First-principles data

disordered RuO2 layer on Ru(0001), with 3.8 OH per nm² (a model of ruthenium's native oxide) versus amorphous Si3N4 with 4.3 NH2 and 4.3 NH per nm², initial uptake of tris(acetylacetonato)ruthenium with no inhibitor, precursor at 10 Pa by transition-state theory on r2SCAN+rVV10 (no better than guessing on published processes) (remark: this method missed its lab check on sticking probabilities; first steps on ideal surfaces, not a film's selectivity; one patch of a glass that a learned potential made; the limits are for a further step that takes 1 s or no time; the slab has a lower form; this approach missed its lab check on selectivity; uptake on oxidised Ru may be too low) -> lower bound on log10 of the oxidized Ru:Si3N4 uptake-rate ratio at 150 °C 11.6, upper limit of log10 of the uptake rate on oxidised Ru over that on Si3N4 at 150 °C 14.2